Computed values

PdPtSi in P4/mmm, 2/2 superlattice | WC | density of states N(E) averaged over approximately E_F ± 0.4 eV 0.330 states/eV per atom
AuRhS2 in P2/c | HISS | atomic volume 18 Å^3/atom